First-principles data

HSE06 on r2SCAN geometries gives a Ga atom (neighbours O at 1.83, 1.90 and 1.95 Å; H at 1.54 Å; nearest metal Ga at 2.71 Å; 1.54 Å from the defect) at interstitial H (charge -1; as H on metal; nearest metals Ga at 1.5 Å, Ga at 2.7 Å, Ga at 2.8 Å, Ga at 3.2 Å and Zn at 3.3 Å) in InGaZnO4 in a low-density amorphous state at 5.53 g/cm³ (remark: such values missed their lab check; a learned potential made the glass; usually not the lowest form at this charge; includes a lasting rearrangement of the glass) a ⁷¹Ga quadrupolar coupling constant C_Q of 33.7 MHz and an EFG asymmetry parameter η of 0.70.

HSE06 on r2SCAN geometries predicts that a Ga atom (with a share of the trapped electrons; neighbours O at 1.89, 1.91 and 1.99 Å; nearest metal Zn at 2.37 Å; 4.7 Å from the defect) at interstitial H (charge -1; as a hydroxyl; nearest metals Zn at 2.4 Å, Zn at 2.5 Å, Zn at 2.6 Å, Zn at 2.6 Å and Ga at 3.2 Å) in gallium zinc oxide (amorphous, 1 Ga per 2 Zn) (remark: such values missed their lab check; a learned potential made the glass; metals trap two of the electrons, and in HSE06 such forms are almost never as stable as charge +1; includes a lasting rearrangement of the glass) has a ⁷¹Ga quadrupolar coupling constant C_Q of 25.4 MHz and an EFG asymmetry parameter η of 0.63.

HSE06 on r2SCAN geometries predicts that a Ga atom (bonded to 4 O; to 5 O without the defect; 3.37 Å from the defect) at an O vacancy (charge +2; the missing O was bonded to 3 Ga; nearest metals Ga at 2.1 Å, Ga at 2.5 Å, Ga at 2.8 Å, Ga at 3.1 Å and Ga at 3.2 Å) in indium gallium oxide (amorphous, 1 In per 5 Ga) (remark: such values missed their lab check; a learned potential made the glass; the sign means little, as η is near 1) has a ⁷¹Ga quadrupolar coupling constant C_Q of -18.5 MHz.

HSE06 on r2SCAN geometries gives a Ga atom (neighbours O at 1.80, 1.81 and 1.87 Å; H at 1.67 Å; nearest metal Ga at 2.76 Å; 1.67 Å from the defect) at an O vacancy holding one H (charge +1; as H on metal; the missing O was bonded to 3 Ga; nearest metals Ga at 1.7 Å, Ga at 1.8 Å, Ga at 2.6 Å, Ga at 3.3 Å and Ga at 3.4 Å) in gallium zinc oxide (amorphous, 5 Ga per 1 Zn) (remark: such values missed their lab check; a learned potential made the glass; includes a lasting rearrangement of the glass) a ⁷¹Ga quadrupolar coupling constant C_Q of -20.1 MHz and an EFG asymmetry parameter η of 0.46.

HSE06 on r2SCAN geometries gives a Ga atom (bonded to 4 O and 1 H; to 4 O without the defect; 2.20 Å from the defect) at an O vacancy with one H 3.5 Å away (charge -1; as H on metal; the missing O was bonded to 1 In and 2 Ga; the metals nearest to the vacant site are In at 1.5 Å, Ga at 1.7 Å, In at 2.6 Å, Ga at 2.9 Å and Ga at 3.2 Å) in In-Ga-Zn oxide (amorphous, 1:2:1 metal atomic ratio) (remark: such values missed their lab check; a learned potential made the glass; metals trap two of the electrons, and in HSE06 such forms are almost never as stable as charge +1) a ⁷¹Ga quadrupolar coupling constant C_Q of 28.5 MHz.

r2SCAN with semicore states gives a Ga atom (bonded to 4 O at 1.84 to 1.85 Å) in In-Ga-Zn oxide (amorphous, 1:4:1 metal atomic ratio) (defect-free, quenched sample 4) (remark: such values missed their lab check; a learned potential made the glass) a ⁷¹Ga quadrupolar coupling constant C_Q of 11.9 MHz.

LAK on r2SCAN geometries predicts that a Ga atom (bonded to 4 O; 3.81 Å from the defect) at an O vacancy (charge +2; the missing O was bonded to 1 Ga and 2 Zn; nearest metals Zn at 2.1 Å, Zn at 2.3 Å, Ga at 2.9 Å, Zn at 3.1 Å and Zn at 3.2 Å) in In-Ga-Zn oxide (amorphous, 1:1:4 metal atomic ratio) (remark: such values missed their lab check; a learned potential made the glass) has a ⁷¹Ga quadrupolar coupling constant C_Q of -13.1 MHz.

r2SCAN predicts that a Ga atom (bonded to 4 O; 3.24 Å from the defect) at an O vacancy holding two H (charge 0; as two H on metals; the missing O was bonded to 1 Ga and 2 Zn; nearest metals Ga at 1.9 Å, Zn at 1.9 Å, Zn at 2.1 Å, Zn at 3.1 Å and Ga at 3.3 Å) in In-Ga-Zn oxide (amorphous, 1:1:2 metal atomic ratio) (remark: such values missed their lab check; a learned potential made the glass) has a ⁷¹Ga quadrupolar coupling constant C_Q of -6.9 MHz and an EFG asymmetry parameter η of 0.12.

HSE06 on r2SCAN geometries gives a Ga atom (bonded to 4 O; 3.81 Å from the defect) at an O vacancy (charge 0; the missing O was bonded to 2 Ga and 1 Zn; nearest metals Zn at 1.3 Å, Ga at 1.6 Å, Ga at 2.8 Å, Ga at 3.2 Å and Ga at 3.5 Å) in gallium zinc oxide (amorphous, 2 Ga per 1 Zn) (remark: such values missed their lab check; a learned potential made the glass; includes a lasting rearrangement of the glass) a ⁷¹Ga quadrupolar coupling constant C_Q of -20.9 MHz.

LAK on r2SCAN geometries gives a Ga atom (bonded to 4 O; 2.82 Å from the defect) at interstitial H (charge +1; as a hydroxyl; nearest metals In at 2.5 Å, Ga at 2.6 Å, In at 2.6 Å, Ga at 2.8 Å and In at 2.8 Å) in indium gallium oxide (amorphous, 2 In per 1 Ga) (remark: such values missed their lab check; a learned potential made the glass) a ⁷¹Ga quadrupolar coupling constant C_Q of 14.0 MHz.

HSE06 on r2SCAN geometries predicts that a Ga atom (bonded to 4 O; 3.90 Å from the defect) at an O vacancy holding one H (charge -1; as H on metal; the missing O was bonded to 1 In and 2 Ga; nearest metals In at 1.8 Å, Ga at 1.8 Å, Ga at 2.4 Å, Zn at 2.8 Å and In at 2.9 Å) in In-Ga-Zn oxide (amorphous, 2:3:1 metal atomic ratio) (remark: such values missed their lab check; a learned potential made the glass; metals trap two of the electrons, and in HSE06 such forms are almost never as stable as charge +1) has a ⁷¹Ga quadrupolar coupling constant C_Q of 7.5 MHz.

HSE06 on r2SCAN geometries predicts that a Ga atom (bonded to 5 O; 3.99 Å from the defect) at an O vacancy holding one H (charge +1; as H on metal; the missing O was bonded to 3 In and 1 Ga; nearest metals In at 2.5 Å, In at 2.5 Å, In at 2.7 Å, Ga at 2.7 Å and In at 3.0 Å) in indium gallium oxide (amorphous, 1 In per 1 Ga) (remark: such values missed their lab check; a learned potential made the glass; includes a lasting rearrangement of the glass) has a ⁷¹Ga quadrupolar coupling constant C_Q of 18.6 MHz.